{"compound": "amorphous In-Ga-Zn oxide (In:Ga:Zn = 4:2:3)", "system": "O atom (of a hydroxyl; neighbours Zn at 2.03 Å (which has 4 O), Zn at 2.05 Å (5 O), In at 2.26 Å (5 O); H at 0.979 Å; 0.98 Å from the defect) at interstitial H (charge +1; as a hydroxyl; nearest metals Zn at 2.3 Å, Zn at 2.4 Å, Zn at 2.4 Å, In at 2.5 Å and Ga at 3.0 Å), 1 eV broadening, energy scale calibrated to ZnO's measured peak", "method": "r2SCAN with a full core hole", "remark": "not checked against measurements; a learned potential made the glass", "σ_peak (O K-edge absorption, 1st of 2 peaks) [Mb]": 1.57, "cross section at the 2nd of 2 maxima in the O K-edge NEXAFS [Mb]": 0.47}
{"compound": "F adsorbed on clean Mo(110), coverage 3.6 nm⁻²", "system": "reaction F(g) → F(surface), A = 0.84 nm² per surface cell", "method": "RPBE//r2SCAN+rVV10", "remark": "r2SCAN+rVV10 missed its lab check", "mean differential reaction energy over the range from zero to this coverage [eV]": -4.67}
{"compound": "amorphous MoO3 with 4.1 OH per nm² (a model of molybdenum's native oxide)", "system": "reaction C3H9OSi* + H2 → C3H10OSi + H* at a full inhibitor layer of (dimethylamino)trimethylsilane (bound by SiMe3(NMe2) + H* → SiC3H9* + C2H7N; 2.7 per nm²), 1.46 nm² cell, gas at 10 Pa", "method": "transition-state theory on ωB97M-V//r2SCAN+rVV10", "remark": "r2SCAN+rVV10 missed its lab check on layers' densities and losses; a higher saddle may lie on the way; one patch of a glass that a learned potential made", "log10(k_−1/s⁻¹) for the reverse step at 250 °C": 4.5}
{"compound": "rutile GeO2", "space_group": "P42/mnm", "system": "vacancy of Ge, charge 0, spin 1, about Cs symmetry, nucleus: O with 2 Ge at 1.78 Å, 2.21 Å from the atom with the most spin, mean of 2 alike", "method": "PBEsol on HSE06 geometries", "remark": "a lower, rearranged state exists; the state is in doubt; the ground state is unsure", "¹⁷O Fermi contact term [MHz]": -29.7, "oxygen-17 anisotropic hyperfine constant b, defined by A∥ = a + 2b [MHz]": -7.72, "oxygen-17 quadrupole coupling constant (QCC) [MHz]": 6.79, "∫(ρ↑ − ρ↓) dV over the atom's Voronoi cell [electrons]": 0.111}
{"compound": "bare Ge(100) slab with p(2×2) dimer buckling", "system": "etch step SF4(g) → F (on 1 Ge) + SF3 (on 1 Ge) (SF4 breaking its S-F bond), 1.28 nm² slab model", "method": "HSE06-D3(BJ)//r2SCAN+rVV10", "remark": "not checked against measurements", "binding energy of the reactant to the surface (negative if bound) [eV]": -0.42, "ΔE (separated reactants → product) [eV]": -2.63}
{"compound": "an isolated pair of neutral C and Cd atoms", "system": "lowest electronic state found, head-on collision, by centre-of-mass energy", "method": "scalar-relativistic MP2", "remark": "not checked against measurements", "apsis of the collision at 1000 eV [Å]": 0.4174, "apsis of the collision at 3000 eV [Å]": 0.2676}
{"compound": "a 3-atom Au cluster on bare GaN(10-10)", "system": "lowest form found, unreacted with the surface", "method": "r2SCAN+rVV10", "remark": "this method missed its lab check; the flat form isn't level", "energy gain per atom on clustering of isolated adatoms (positive if clustering is favourable) [eV]": 0.63, "binding energy of one atom to the rest of the adsorbed cluster, relative to an isolated adatom (positive if bound) [eV]": 0.68, "formation energy per metal atom (reference: bulk metal) [eV]": 0.89, "binding energy per atom relative to free atoms (positive = bound) [eV]": 2.92}
{"compound": "NH3-induced splitting of Ge(SiH3)(OH)2-SiH3 (SiGe model cluster) at its Ge–Si bond under aqueous conditions", "system": "1 M etchant, +3 explicit H2O, direct reaction, no adduct formed", "method": "PBE0-D3(BJ)/SMD//B3LYP-D4", "remark": "this method missed its lab check", "G(reactant complex) − G(separated reactants) at 25 °C [kJ mol⁻¹]": 15.0, "ΔG(separated reactants → intermediate) at 25 °C, with the bond cleaved and a new substituent on the central atom [kJ mol⁻¹]": 132.5, "ΔG(separated reactants → TS2) at 25 °C (H transfer) [kJ mol⁻¹]": 131.3, "ΔG of the product complex vs. separated reactants (25 °C) [kJ mol⁻¹]": 28.9}
{"compound": "amorphous InGaZnO4 of low density (4.75 g/cm³)", "system": "O atom (bonded to 3 In; 3.08 Å from the defect) at interstitial H (charge +1; as a hydroxyl; nearest metals Ga at 2.5 Å, In at 2.8 Å, In at 2.9 Å, In at 3.0 Å and In at 3.0 Å)", "method": "HSE06 on r2SCAN geometries", "remark": "such values missed their lab check; a learned potential made the glass; includes a lasting rearrangement of the glass; the sign means little, as η is near 1", "¹⁷O quadrupolar coupling constant C_Q [MHz]": 4.23}
{"compound": "FE o-phase HfO2 (Pca2_1) containing substitutional Y (12.5% of cations, filling adjacent bc cation planes in turn) and compensating O vacancies (3.12% of O sites)", "system": "fully relaxed (zero stress), Hf28Y4O62 supercell, single ferroelectric domain, Voigt axes 1 ∥ long lattice vector and 3 ∥ P counted from fluorite", "method": "r2SCAN+rVV10", "remark": "not checked against measurements", "second-order elastic constant C11 [GPa]": 376, "second-order elastic constant C22 [GPa]": 395, "second-order elastic constant C33 [GPa]": 388, "second-order elastic constant C23 [GPa]": 132, "second-order elastic constant C13 [GPa]": 122, "second-order elastic constant C12 [GPa]": 153}
{"compound": "Sr/Ti co-substituted wurtzite AlN with cation-site fractions of 12.5% Sr and 12.5% Ti", "system": "zero stress, one Al36Sr6Ti6N48 special quasirandom structure (SQS), single-domain", "method": "DFT-LDA", "remark": "not checked against measurements", "second-order elastic constant C11 [GPa]": 285, "second-order elastic constant C12 [GPa]": 136, "second-order elastic constant C13 [GPa]": 113, "second-order elastic constant C33 [GPa]": 271, "second-order elastic constant C44 [GPa]": 81}
{"compound": "3C polytype of SiC (F-43m) with boron substituting for 6.25% of the carbon at a dopant density of 3.0×10²¹ cm⁻³", "system": "periodically repeated neutral dopants, lattice constants fixed at the undoped r2SCAN values, no SOC", "method": "LAK on r2SCAN geometries", "remark": "the same calculation in HSE06 missed its lab check", "m_opt (pristine host, rigid-band model, equal hole density) [mₑ]": 0.736, "unscreened intraband plasma energy ħω_p of the dopant-free host with the Fermi level rigidly shifted to the same hole density [eV]": 2.38}
{"compound": "cleavage of the Zr-O bond in Zr(OH)3-OSi(OH)3 (a model cluster for Zr silicate) by aqueous H3PO4", "system": "explicit solvation by 3 extra H2O, etchant conc. 1 M, alternate mechanism to the lowest found, via initial addition of the new ligand to the metal", "method": "r2SCAN-D4/SMD//B3LYP-D4", "remark": "this method missed its lab check; the metal has fewer neighbors than in many solids, so may react far more easily than its film; the metal may hold too few waters; ωB97M-V's barriers on metals are below measured ones; forms with a further bridge, which can be much lower, were left out", "overall free-energy barrier ΔG‡ (25 °C, largest climb from the reactants or any earlier minimum) [kJ mol⁻¹]": 47.6}
{"compound": "gas-phase reaction InMe2Cl + HF → InMe2F + HCl", "method": "r2SCAN-D4//PBE0-D3(BJ)", "remark": "not checked against measurements", "heat of reaction at 298 K (ΔH, negative if exothermic) [kJ mol⁻¹]": 44.0}
{"compound": "the gas-phase dissociation GeFBr → GeF + Br", "method": "r2SCAN-D4//ωB97X-D3(BJ)", "remark": "not checked against measurements", "BDE at 0 K [eV]": 3.71}
{"compound": "wurtzite CdS", "space_group": "P63mc", "system": "C on S's site", "method": "r2SCAN+rVV10", "remark": "this charge state isn't settled", "shortest C–S bond length, q = +2 [Å]": 1.67, "C off-site displacement, q = +2 [Å]": 2.43}